Simulation summary

At the HSE06 hybrid DFT level, KAg2TaS4 in I-42m shows a theoretical bandgap energy of 2.84 eV.